DFT results

DFT (r2SCAN) predicts that Ga2WHf2 (P4/mbm) has a shortest Ga–Ga bond length of 2.46 Å, a shortest Hf–Ga bond length of 2.64 Å and a shortest W–Ga bond length of 2.72 Å.

DFT (r2SCAN) predicts that Co3FeTa2 (R-3m) has a shortest Fe–Co bond length of 2.38 Å and a shortest Ta–Co bond length of 2.77 Å.

DFT (r2SCAN) gives UPa2NaO8 (F222) a shortest U–O bond length of 2.16 Å, a shortest Pa–O bond length of 2.22 Å and a shortest Na–O bond length of 2.41 Å.

r2SCAN+rVV10 predicts that AuHgTlTe2 (P2/c) has a shortest Au–Te bond length of 2.62 Å, a shortest Hg–Te bond length of 2.87 Å and a shortest Tl–Au bond length of 3.06 Å.

DFT (r2SCAN) gives Y2CmN3 (P-3m1) a shortest Y–N bond length of 2.46 Å and a nearest-neighbour distance d(Cm–N) of 2.50 Å.

r2SCAN+rVV10 predicts that Bi2Sn2Ca (R-3m) has a shortest Sn–Bi bond length of 3.03 Å and a shortest Ca–Bi bond length of 3.26 Å.

DFT (r2SCAN) predicts that CdTcO4 (C2/c) has a shortest Tc–O bond length of 1.77 Å and a shortest Cd–O bond length of 2.29 Å.

DFT (r2SCAN) gives ZrNiGe (P21/m) a shortest Ni–Ge bond length of 2.41 Å and a shortest Zr–Ge bond length of 2.70 Å.

DFT (r2SCAN) predicts that AgSc2S (Cmcm) has a shortest Sc–S bond length of 2.53 Å and a shortest Ag–Ag bond length of 2.74 Å.

DFT (r2SCAN) predicts that TaNpSrO6 (P-31c) has a shortest Ta–O bond length of 2.00 Å, a shortest Np–O bond length of 2.14 Å and a shortest Sr–O bond length of 2.57 Å.

r2SCAN+rVV10 gives C17H15NO4S (P-1) a shortest C–H bond length of 1.08 Å, a shortest C–O bond length of 1.22 Å, a shortest C–N bond length of 1.30 Å, a shortest C–C bond length of 1.38 Å and a shortest O–S bond length of 1.43 Å.

DFT (r2SCAN) gives Ni6CrMg (P4/mmm) a shortest Cr–Ni bond length of 2.47 Å, a shortest Ni–Ni bond length of 2.47 Å and a shortest Mg–Ni bond length of 2.52 Å.